Compound, Symmetry, Case, Method, Electron affinity [eV]
tetragonal In2IrO6, No. 136, "(001) slab, 9.8 Å thick film", r²SCAN, 4.7
chalcopyrite GaAlAs2, I-42d, "(110) surface, 14.0 Å film", r²SCAN, 4.2
HC2N3, Cmc21, "(110) surface, 3.9 Å film", HSE12s, 3.2
trigonal SnCa2Te3, No. 164, "(11-20) slab, 11.1 Å thick film", HISS, 3.1